Computed values

crystal; space group; functional; remark; enthalpy of formation [eV per atom]; observed
ZrRuAl; Cmcm, #63; AM05; -; -0.6; -
Cu2VS4; P-42m, #111; PET-MAD-S 1.6 (machine-learned potential); doubtful: it includes the strain energy of another functional's geometry; -0.6; -
MgZn2Te3; Imm2; GAM; -; -0.4; -
WTaNbMo3; Cmm2; vdW-DF3-opt2; -; -0.1; -
Ag2CuSbS4; I-42m, #121; PET-OMat-S (machine-learned potential); -; -0.1; -
ordered Sc0.2Al0.8N; I4/m, #87; HSE06; -; -1.4; -
Hf5Pd; P4/mmm, #123; PBEsol; -; -0.2; -
PbBe3TeSSe2; Cm, #8; r2SCAN; -; -0.6; -
SrAlF6; Fm-3m, #225; SevenNet-l3i5 (machine-learned potential); -; -3.2; -
Mo4AuC2As; P-6m2, #187; r2SCAN; -; 0.0; -
KSePS; Cc; vdW-DF3-opt2; -; -0.7; -
ordered Mg0.5Hg0.5S; R-3m, #166; HSE06; -; -0.8; -
SrCaAgP; F-43m, #216; HSE06; -; -0.6; -
Cs2BaCa2Se4; C2/m; AM05; doubtful: it includes the strain energy of another functional's geometry; -1.6; -
Cs2AuI; Cmcm, #63; r2SCAN+D3(BJ); doubtful: it includes the strain energy of another functional's geometry; -1.1; -
TaCr2Mn; F-43m, #216; r2SCAN; doubtful: a missing or small moment may come from starting with too little spin, or none; 0.2; -
Al4N2PAs; Pmm2, #25; r2SCAN+rVV10; doubtful: it includes the strain energy of another functional's geometry; -0.8; -
HgZnS2; R3m; PBEsol; -; -0.5; -
Heusler YPd2In; -; r2SCAN; -; -0.9; -
Ag2AuIn; P4/mmm, #123; optPBE-vdW; -; -0.1; -
ordered LiCd0.5Zn0.5As; R3m, #160; HSE06; doubtful: it includes the strain energy of another functional's geometry; -0.6; -
ordered Sr0.5Ca0.5CuGa; P-3m1, #164; HSE06; doubtful: it includes the strain energy of another functional's geometry; -0.3; -
CuPt; P4/nmm; AM05; doubtful: it includes the strain energy of another functional's geometry; -0.1; -
SnSeS4; P2/m, #10; rVV10; -; -0.2; -
SrCaNb2N2O4; I4mm; LDA; doubtful: it includes the strain energy of another functional's geometry; -2.5; -
PdNi2Al3; P4/mmm, #123; PBEsol; -; -0.7; -
BaCrNiAs2; I-4m2, #119; HSE06; doubtful: it includes the strain energy of another functional's geometry; -0.8; -
SiPdGe; P-62m, #189; MACE-MPA-0 (machine-learned potential); -; 0.0; -
scheelite-type CaMoO4; I41/a; RPA@r2SCAN; -; -2.6; formation enthalpy = -1541.4 kJ/mol (single crystal, 298 K)
NiCoAl; Cmcm, #63; HSE06; doubtful; -0.5; -
Ta5NbAs2P4; P1, #1; PBEsol; -; -0.9; -
Zn2LaAs2; P-3m1; PBEsol; -; -0.7; -